| compound | space group | system | method | remark | result |
|---|---|---|---|---|---|
| Ba5Pd4S | P4_2/mmc | - | DFT (PBEsol) | - | volume per atom 30.0 Å^3/atom |
| sodium holmium fluoride | P4/nbm | - | r²SCAN0 | 4f moments left out | net spin moment 0.00 Bohr magnetons per atom |
| PbReO3F3 | R3 | - | r²SCAN+rVV10 | - | ρ 7.79 g cm⁻³; energy relative to competing phases -32 meV per atom; cohesive energy of the solid 4.96 eV atom⁻¹ |
| SrAg2Si2 | I4/mmm | - | the RPA on the rivals' mixture (on r²SCAN's orbitals) | - | ΔE_RPA relative to the competing phase mixture 41 meV per atom |
| wurtzite-derived orthorhombic zinc tin nitride | Pna2_1 | - | HSE06 hybrid DFT | - | volume per atom 13.4 Å^3/atom |
| cubic perovskite SrNbO3 | Pm-3m | - | r2SCAN meta-GGA | - | shear modulus G 90 GPa; E 234 GPa |
| alumotantite (aluminum tantalate) | - | - | HSE06 hybrid DFT | - | computed minimum direct energy gap 5.03 eV; computed E_gap with SO coupling 4.98 eV |
| CsNdCuTe3 | Cmcm | (130) face | r²SCAN+rVV10 | perhaps lowered by a distortion | surface formation energy 0.37 J m⁻² |
| silver pertechnetate | I4_1/amd | - | HSE06 hybrid DFT | - | computed band gap 3.13 eV |
| PSe | P21/c | - | r²SCAN+rVV10 | - | formation enthalpy -0.08 eV atom⁻¹ |
| iron vanadate | P-1 | - | derived from displacements and Berry phases for the dielectric response (r²SCAN+U) | - | lowest IR-active phonon frequency 189 cm^-1 |
| carbon dioxide | Pa-3 | - | BSE on r²SCAN | - | O K-edge linear dichroism 0.00 Mb; energy of the first O K-edge peak below the conduction band minimum (BSE) 6.1 eV |
| MgZr2N3 | I4/mmm | - | r2SCAN meta-GGA | - | shear modulus G 166 GPa; E 403 GPa |
| oxygen difluoride | Aea2 | - | r2SCAN meta-GGA | - | formation enthalpy 0.02 eV atom⁻¹ |
| ilmenite-type zinc metastannate | - | temperature: 300 | r²SCAN+rVV10 | - | lattice thermal conductivity κL in the c direction at 300 K from the phonon BTE with the r2SCAN functional 6.90 W/m-K |
| MgMo3Te4I4 | R3m | - | r²SCAN+rVV10 | - | net spin moment 0.00 Bohr magnetons per atom |
| MgNb2O4 | Pnnm | - | r²SCAN+rVV10 | - | shear modulus G 127 GPa; E 309 GPa |
| cesium tetrabromogallate | Pna2_1 | - | r2SCAN meta-GGA | - | net spin moment 0.00 Bohr magnetons per atom |
| CaCuZn4 | P-6m2 | - | DFT (PBEsol) | - | computed band gap 0.00 eV |
| OsTc7N4 | R3m | - | r2SCAN meta-GGA | - | net spin moment 0.00 Bohr magnetons per atom |
| ZrTe2Br5 | C2/m | - | HSE06 hybrid DFT | - | HSE06 density-of-states hole mass mdh 3.11 m_e; valence band complexity factor Nv*K* from HSE06 1.9; minimum effective mass of holes over all directions at the HSE06 level 1.47 m_e; largest principal hole effective mass (HSE06) 6.95 m_e; minimum vertical separation between the two highest valence bands near the VBM (HSE06) 0.07 eV; assured valence-band Fermi surface complexity factor Nv*K* from HSE06 1.9 |
| post-perovskite CaPtO3 | - | temperature: 300 | Boltzmann equation in r²SCAN | - | average lattice thermal conductivity at 300 K from the Boltzmann transport equation with r2SCAN 26.49 W/m-K; 300 K lattice thermal conductivity (LTC) in the lowest-κ direction from r2SCAN Boltzmann transport calculations 12.13 W/m-K; ratio of maximum to minimum directional lattice thermal conductivity at 300 K from the Boltzmann transport equation with the r2SCAN functional 3.78; r2SCAN BTE mode-averaged phonon linewidth normalized by frequency at 300 K 0.72 %; Wigner coherence term as a fraction of the total lattice thermal conductivity at 300 K (r2SCAN, Boltzmann transport) 0.74 % |
| HfPd2 | P6222 | - | r2SCAN meta-GGA | - | ρ 12.94 g cm⁻³; energy relative to competing phases 54 meV per atom; cohesive energy of the solid 5.63 eV atom⁻¹; density of states at the Fermi energy 0.62 per eV per atom |
| ordered MgSn0.5Ge0.5Sb2 | I-4 | - | r2SCAN meta-GGA | - | volume per atom 33.1 Å^3/atom |